Calculated properties

formula	space group	system	theory	remark	result
Co	Fm-3m, no. 225	free-standing (111) nanofilm (thickness 0.8 nm), 4 atomic layers, 300 K, current along [10-1]	DFT-PBEsol	not checked against measurements; a lower magnetic state may have been missed	ballistic conductance per width G/W at -0.2 eV relative to the Fermi level 12.8 G₀/nm; ballistic conductance per width G/W at -0.1 eV relative to the Fermi level 12.5 G₀/nm; ballistic conductance per width G/W at +0.1 eV relative to the Fermi level 14.2 G₀/nm; ballistic conductance per width G/W at +0.2 eV relative to the Fermi level 15.6 G₀/nm
a-HfO2/a-SiO2 MIM structure (TiN(001) electrodes, added O dose of 1.7 × 10¹⁴ atoms/cm²)	-	Ti atom (bonded to 1 O at 1.89 Å and 6 N at 2.05 to 2.34 Å; bonded to the added O; 2.1 Å into the electrode from the electrode's outer plane against the amorphous HfO2) at interstitial O (3.2 Å into the electrode from the electrode's outer plane against the amorphous HfO2) in a stack	LAK ΔSCF on r2SCAN geometries	atoms' shifts narrowly missed their lab check; one small model of the interface	binding energy of the titanium 2p3/2 core level from the Fermi energy, calibrated using one experimental line 455.18 eV; Ti 2p binding energy shift with respect to the average peak position within the electrode without the defect 0.18 eV
Pca2₁ HfO2 with 6.25% La on cation sites and 3.12% F on anion sites	-	stress-free, one quasi-random Hf30La2O62F2 cell, uniform polarization reversal with oxygen crossing the cation planes, through Pbcm	HSE06 on r2SCAN+rVV10 geometries	-	calculated E_gap (at the transition state) 5.69 eV
Zr monovacancy on the mixed Al–Zr termination of L1_2-type Al3Zr(100)	-	ideal cut, lowest-energy termination	DFT-r2SCAN	not checked against measurements; may include the magnetism of the slab's underside; uses lower magnetic states in which it wasn't relaxed	abs(ν_imag) at the saddle point 2.0 THz